Simulation summary

the TaWN2 (11-20) surface (No. 156) (9.1 Å thick film) was studied in PBEsol, where its surface energy equals 1.35 J/m².

YCuAs2 (No. 129) was studied in MS2, where its density of states within about 0.4 eV of the Fermi level equals 0.222 states/eV per atom.